Calculated properties

crystal, space group, theory, volume [Å³ per atom]
MoV2Mg, Fm-3m, r2SCAN meta-GGA, 15.6